DFT results

compound; system; method; remark; isotropic ¹⁷O hyperfine coupling [MHz]; principal ¹⁷O hyperfine value (smallest in size) [MHz]; principal ¹⁷O hyperfine value (middle in size) [MHz]; principal ¹⁷O hyperfine value (largest in size) [MHz]
glassy InGaZnO4; "O atom (neighbours Ga at 1.85 Å (which has 4 O), Ga at 1.88 Å (5 O), In at 2.27 Å (4 O); 2.61 Å from the defect) at an O vacancy (charge +1; the missing O was bonded to 2 In, 1 Ga and 1 Zn; nearest metals In at 2.0 Å, Zn at 2.2 Å, Ga at 2.3 Å, In at 2.8 Å and Zn at 3.2 Å)"; LAK on r2SCAN geometries; "not checked against measurements; a learned potential made the glass; it may ionize in a larger cell; this form is never the stable one in HSE06"; -78.8; -72.8; -73.0; -90.6